single tantalum atom substituted into the iridium lattice 4.4 Å beneath the (111) face
functional: rev-vdW-DF2
remark: this method missed its lab check on pure metals
E_f(Ta_Ir) with respect to solid Ta and Ir: -2.24 eV

Si-terminated hexagonal MoSi2(10-11) with one Mo atom 1.2 Å below the surface replaced by Zn, Zn relaxes off the site
functional: BEEF-vdW on rescaled rev-vdW-DF2 geometries
remark: the same calculation in rev-vdW-DF2 missed its lab check on pure metals
E_f(Zn_Mo) with respect to solid Zn and Mo: 1.68 eV
segregation energy ΔE_seg referenced to a like site 4.6 Å beneath the surface (negative values favour this site): -1.78 eV

Au atom occupying an Zr site in amorphous Ni50Zr50, mean over sites
functional: r2SCAN
remark: not checked against measurements; a learned potential made the glass; only 2 sites gave a value
substitutional energy with respect to bulk gold and bulk zirconium: -0.44 eV

Al/Sc-terminated Al3Sc(111) with one Al atom 2.5 Å below the surface replaced by F, F relaxes off the site
functional: RPBE on rescaled rev-vdW-DF2 geometries
remark: the same calculation in rev-vdW-DF2 missed its lab check on pure metals
substitution energy ΔE_sub (F source: HF gas minus 0.5 H2, Al sink: solid Al): 1.02 eV
segregation energy ΔE_seg referenced to a like site 4.9 Å beneath the surface (negative values favour this site): -0.17 eV

single ruthenium atom substituted into the palladium lattice 4.5 Å beneath the (111) face
functional: rev-vdW-DF2
remark: this method missed its lab check on pure metals
E_f(Ru_Pd) with respect to solid Ru and Pd: 0.50 eV

single arsenic atom substituted into the rhodium lattice 2.2 Å beneath the (111) face
functional: r²SCAN+rVV10 on rescaled rev-vdW-DF2 geometries
remark: the same calculation in rev-vdW-DF2 missed its lab check on pure metals; the slab may have a lower magnetic state
ΔE_sub (As from AsH3(g) − 3/2 H2(g), Rh to Rh(s)): -0.88 eV
segregation energy ΔE_seg referenced to a like site 4.3 Å beneath the surface (negative values favour this site): -0.23 eV

one B atom filling a single Ni vacancy 4.2 Å beneath the Al/Ni-terminated (110) facet of NiAl
functional: rev-vdW-DF2
remark: this method missed its lab check on pure metals
energy to replace one nickel atom with boron, referred to gaseous BH3 less 3/2 H2 and to ferromagnetic solid nickel: 1.70 eV

substitutional Zn at a lattice site 4.0 Å below the stepped Mo(321) surface
functional: rev-vdW-DF2
remark: this method missed its lab check on pure metals
E_f(Zn_Mo) with respect to solid Zn and Mo: 0.54 eV

Ru substituting for one Co atom at a depth of 3.8 Å in Si-terminated CoSi2(111)
functional: BEEF-vdW on rescaled rev-vdW-DF2 geometries
remark: the same calculation in rev-vdW-DF2 missed its lab check on pure metals; the thin clean slab is slightly more stable with its upper planes slid; a whole plane shifted sideways, so it may depend on the slab's size
Ru-on-Co substitutional formation energy E_form with chemical potentials from the elemental solids (Co ferromagnetic): 0.72 eV

Y on Ta's site in amorphous Ta4N5, mean over sites
functional: PBEsol on r²SCAN geometries
remark: not checked against measurements; a learned potential made the glass
substitutional energy with respect to bulk yttrium and bulk tantalum: -0.81 eV

one Cu-for-Si substitution 3.1 Å deep in PtSi(011) with Si termination, axes b < a < c
functional: rev-vdW-DF2
remark: this method missed its lab check on pure metals
E_f(Cu_Si) with respect to solid Cu and Si: 0.72 eV
segregation energy ΔE_seg referenced to a like site 5.1 Å beneath the surface (negative values favour this site): 0.17 eV

single substitutional Ir impurity in the surface plane of Cu(111)
functional: r²SCAN+rVV10 on rescaled rev-vdW-DF2 geometries
remark: the same calculation in rev-vdW-DF2 missed its lab check on pure metals
E_f(Ir_Cu) with respect to solid Ir and Cu: 0.44 eV
segregation energy ΔE_seg referenced to a like site 4.1 Å beneath the surface (negative values favour this site): 0.27 eV